DFT results

The (010) face of CSi5Sn2 (#8) (5.8 Å film) was studied in DFT-PBEsol, where its density of states within about 0.2 eV of the Fermi energy equals 0.216 states/eV per atom. P_{Se} (next to 2 Mo and 1 Ta) in MoSe4Ta (#51) (1 in 16) was studied in BEEF-vdW, where its density of states within about 0.4 eV of the Fermi energy equals 0.561 states/eV per atom. Within optB88-vdW, Ir_{Ti} in 1T-titanium disulfide (1 in 9) (remark: doubtful: it includes the strain energy of another functional's geometry) is found to have a substitution energy of 3.51 eV. BaCa (R-3m) was studied in DFT-HSE06, where its density of states within about 0.4 eV of the Fermi energy equals 1.194 states/eV per atom. The (100) face of CuTaTi (#129) (8.0 Å film) was studied in DFT-r2SCAN, where its surface formation energy equals 2.34 J/m2. Within DD-PBE0, CdIn2O4 (I41/amd) is found to have a calculated largest spacing between adjacent energy levels near the Fermi level of 3.028 eV and a calculated energy gap between occupied and unoccupied states of 3.028 eV. Within DFT-r2SCAN, AgCl3Cs (#139) is found to have a density of states within about 0.4 eV of the Fermi energy of 0.220 states/eV per atom. Within r2SCAN+D3(BJ), V_{O}^{×} (site 3 of 3) in CdMg2O6Sn3 (#8) (48-atom cell, from the pure elements) is found to have an E_f of 4.62 eV. Within DFT-PBEsol, the (110) surface of SrCa3Ge2 (Pmc21) (12.8 Å film) is found to have a surface formation energy of 0.77 J/m2. hafnium titanate (HfTiO4) (#109) was studied in DFT-PBEsol, where its calculated band gap equals 2.41 eV. As measured, HfTiO4 (orthorhombic, Pbcn) has an optical gap of 3.42 eV (film, as deposited, indirect allowed transition, XPS Hf:Ti 0.48:0.52, optical absorption). Within r2SCAN+D3(BJ)+SOC, the (110) face of C5HfTi4 (#87) (9.8 Å film) is found to have a density of states within about 0.2 eV of the Fermi energy of 0.139 states/eV per atom. Zr substituting for Sc in La3ScZn4 (P4/mmm) (1 in 4) was studied in DFT-r2SCAN, where its substitution energy equals 0.26 eV.